Nb3WIr4Si4 (#6) by DFT-PBEsol => Ir-site bond length averaged over the 4 nearest neighbours 2.404 angstrom